Calculated properties

ZnO (zinc(II) oxide), Mn<sub>Zn</sub>, defect conc. 1E20/cm³, zero charge, 5 unpaired e⁻; r²SCAN + T-matrix and Boltzmann transport (remark: this method missed its lab check; leaves out scattering by the defect's spin or reorientation); average phonon-defect scattering rate at 1.5 THz 0.39 ns⁻¹; average phonon-defect scattering rate at 2 THz 1.3 ns⁻¹; average phonon-defect scattering rate at 3 THz 11 ns⁻¹; average phonon-defect scattering rate at 4 THz 7.5 ns⁻¹
4H-silicon carbide, Pd<sub>C</sub>, 4H structure, h site of the C sublattice, 1 × 10^20 charge-neutral defects per cm³; HSE06 (partly with r²SCAN force constants) + T-matrix and Boltzmann transport (remark: the same calculation in r2SCAN missed its lab check; from a small supercell, whose images affect the defect strongly); average phonon-defect scattering rate at 2 THz 2.2 ns⁻¹; average phonon-defect scattering rate at 3 THz 96 ns⁻¹; average phonon-defect scattering rate at 4 THz 240 ns⁻¹; average phonon-defect scattering rate at 6 THz 81 ns⁻¹; average phonon-defect scattering rate at 8 THz 120 ns⁻¹; average phonon-defect scattering rate at 12 THz 140 ns⁻¹